trigonal Hf₂MoSiC₄ [P3m1], P3m1 order with 30% unlike pairs | PBEsol | formation energy 0.06 eV/atom